First-principles data

SrMgRh4 (#216), neutral Rh-site vacancy (V_{Rh}), relative to the pure elements, supercell of 24 atoms; mBEEF (remark: doubtful: it includes the strain energy of another functional's geometry); formation energy: 0.88 eV
CsK2AsO4 (I-42m), (100) surface, 15.9 Å film; r²SCAN+D3(BJ); γ_surf: 0.48 J/m2